First-principles data

With RPBE//rev-vdW-DF2, we obtain for the conversion of Ru(acac)2(CO)<sub>2</sub>* to co-adsorbed Ru(acac)(CO)<sub>2</sub>* and acac* on Ru(10-15) covered beforehand with 4.1 CH<sub>3</sub> per nm² (1.69 nm² cell, acac: acetylacetonate) (remark: the clean surface was searched harder than the layer; DFT didn't follow the whole path; the clean surface's value is doubtful) an energy of the transition state less that on the clean surface, both relative to the gas of 2.51 eV.